At the HSEsol level, LaAg16Ga8Al7Se32 (space group P-4) shows a heat of formation of -0.68 eV atom⁻¹.